Computed values

PtAu2Cu4 in No. 139, Al_Pt center, substitution level 1/4
functional: r²SCAN
unit cell dimension a: 5.374 Å
c-axis lattice parameter: 7.309 Å
average distance from the impurity site to the 12 nearest atoms: 2.626 Å
relative variation of the volume per atom: -0.700 %

TiS2 in No. 87
functional: r²SCAN
unit cell dimension a: 12.57 Å
c-axis lattice parameter: 3.426 Å

Sn3S4Se2 in No. 12, 2D form, number of layers: 2
functional: r2SCAN+D3(BJ)
ionization potential (IP): 6.45 eV

thortveitite (Sc2Si2O7) in C2/m, Cr substituting for Si, 1 in 8
functional: HSE
calculated widest gap in the density of states around EF: 3.986 eV
calculated occupied-unoccupied gap: 3.986 eV
net spin magnetization integrated over the cell: 2 Bohr magnetons

CuGe3As4 in Pmn21, P substituting for As (site 1 of 3), 1 in 16
functional: HSE
substitutional energy: -0.08 eV

SrCa2Zn2Si2 in No. 166
functional: r2SCAN+SOC
remark: doubtful: it includes the strain energy of another functional's geometry
formation energy per atom: -0.45 eV/atom

HgAl3GaSb4Te in No. 6
functional: r²SCAN
average nearest-neighbor distance around Ga (CN = 4): 2.678 Å
average nearest-neighbor distance around Al (CN = 4): 2.679 Å

TaNb3Ru12 in No. 229
functional: optB88-vdW
remark: doubtful: it includes the strain energy of another functional's geometry
formation energy per atom: -0.15 eV/atom

Hf2S in P63/mmc, (10-11) surface, 5.6 Å film
functional: r²SCAN
E_vac − EF: 4.13 eV

Zr2NiCu3Si4 in P-4m2
functional: r2SCAN+SOC
density of states within about 0.4 eV of the Fermi energy: 0.234 states/eV per atom

HfZr4TiN6 in No. 156, neutral V_N center (site 6 of 6), 36-atom host supercell
functional: HSE
density of states within about 0.4 eV of the Fermi energy: 0.296 states/eV per atom

Ba3MgLa3Se8 in R-3m, neutral La-on-Ba antisite, 30-atom cell
functional: GGA-PBEsol
density of states within about 0.4 eV of the Fermi energy: 0.270 states/eV per atom

CoNiCuAl2 in No. 156, Au_Cu center, substitution level 1/6
functional: SCAN+rVV10
density of states within about 0.4 eV of the Fermi energy: 0.573 states/eV per atom

In3Au in No. 225
functional: r²SCAN
V/N: 23.6 Å³/atom

VCo3Ga2(110) surface in No. 123, 5.7 Å slab
functional: GGA-PBEsol
density of states within about 0.2 eV of the Fermi energy: 0.851 states/eV per atom
spin polarization ratio near the Fermi energy: -34.61 %
largest single-site spin moment (m_max): 1.103 Bohr magnetons

Nb6Mn7 in R-3m
functional: GGA-PBEsol
density of states within about 0.4 eV of the Fermi energy: 1.339 states/eV per atom
modulus of rigidity (Hill average): 78.81 GPa
E_Hill: 213.5 GPa
c11: 366.1 GPa
c12: 205.9 GPa
c13: 171.9 GPa